Computed values

## bcc In(1 1 1), 18.7 Å film
PBE+D3(BJ) results
remark: doubtful
density of states within about 0.2 eV of the Fermi energy: 0.371 states/eV per atom

## Sb2S3 (space group Pnma)
r²SCAN+D3(BJ) results
calculated maximum gap around the Fermi energy: 1.483 eV
calculated E_LUMO − E_HOMO: 1.483 eV
lab value: band gap 1.7 eV (0 K)

## GaBN2(11-20) (space group R3m), 8.6 Å film
GGA-PBEsol results
average nearest-neighbour interatomic distance: 1.605 Å
film thickness (nucleus to nucleus): 7.628 Å
shortest interatomic contact: 1.466 Å

## Mg2GeSiN4 (space group Pc), Ga_Si, 1 in 4
GGA-PBEsol results
total spin moment ms of the cell: 0.929 μB
maximum site-projected spin moment: 0.127 μB

## Y2ScAlO6(11-20) (space group P-6m2), 5.3 Å film
GGA-PBEsol results
surface formation energy: 1.26 J/m2

## PdSe2 (space group Pa-3), (010) surface, 9.4 Å film
GGA-PBEsol results
average nearest-neighbour interatomic distance: 2.452 Å
film thickness (nucleus to nucleus): 7.715 Å
shortest interatomic contact: 2.389 Å

## TiTaNbC3 (space group P-3m1)
GGA-PBE results
density of states within about 0.4 eV of the Fermi energy: 0.315 states/eV per atom

## ordered Si0.5Ge0.5 (space group Cmc21), neutral Li_i, under +2.4% of biaxial strain in the (10-10) plane, 32-atom cell, Ge-rich
PET-OMat-S (machine-learned potential) results
formation enthalpy: -0.15 eV

## Mn2SeTe (space group Cm)
GGA-PBE results
length of lattice vector a: 7.300 Å
b: 4.284 Å
c-axis length: 6.996 Å

## ordered Ge1.5Si1.5N4 (space group Imm2), In_Si (4-fold site), 1 in 6
GGA-PBE results
remark: doubtful
total spin moment ms of the cell: 0.147 μB
maximum site-projected spin moment: 0.022 μB

## PtS2 (space group P-3m1), atomically thin sheet, 1 layer
r²SCAN+rVV10 results
remark: doubtful: it includes the strain energy of another functional's geometry
E_form: -0.44 eV per atom

## SnPb2S3(1 1 0) (space group I4/mmm), 11.9 Å film
GGA-PBE results
average nearest-neighbour interatomic distance: 2.694 Å
film thickness (nucleus to nucleus): 8.980 Å
shortest interatomic contact: 2.594 Å

## RuIr(10-10) (space group P-3m1), 9.4 Å film
GGA-PBE results
remark: doubtful: it includes the strain energy of another functional's geometry
surface formation energy: 3.06 J/m2

## ZrO2 (space group Pca21), N substituting for O (3-fold site), 1 in 16
r²SCAN results
total spin moment ms of the cell: 1 μB
maximum site-projected spin moment: 0.649 μB

## ordered Hf0.5Ti0.5Si2(1 1 0) (space group F222), 6.3 Å film
optB88-vdW results
density of states within about 0.2 eV of the Fermi energy: 0.517 states/eV per atom

## Li2ScAg2 (space group C2/m), (110) surface, 3.5 Å film
GGA-PBEsol results
average nearest-neighbour interatomic distance: 2.629 Å
film thickness (nucleus to nucleus): 3.930 Å
shortest interatomic contact: 2.574 Å

## ZnI2 (space group P42/nmc), atomically thin sheet, 1 layer
rVV10 results
cleavage energy: 0.27 J/m2

## LaAu (space group Cmcm)
LDA results
remark: doubtful: it includes the strain energy of another functional's geometry
E_form: -0.76 eV per atom

## CrBr3 (space group R-3), sheet, 2 layers
LDA results
directionally averaged hole effective mass (harmonic mean): 2.473 m_e
maximum site-projected spin moment: 2.774 μB

## HfZrN2Cl2 (space group R3m), sheet, 2 layers
r²SCAN+rVV10 results
electron affinity (EA): 4.56 eV

## ordered Mg0.5Zn0.5Cl2 (space group P2/m), atomically thin sheet, 2 layers
PBE+D3(BJ) results
electron affinity (EA): 3.42 eV

## GaVC2 (space group R3m)
GGA-PBEsol results
V/N: 12.1 A^3/atom

## Ni (space group Fm-3m), Ir substituting for Ni, 1 in 27
LDA results
density of states within about 0.4 eV of the Fermi energy: 1.519 states/eV per atom
spin polarization around the Fermi energy: -53.29 %
maximum site-projected spin moment: 0.685 μB

## SrN2 (space group I4/mmm), neutral Sr vacancy, 24-atom cell, N-rich
GGA-PBE results
formation enthalpy: 0.84 eV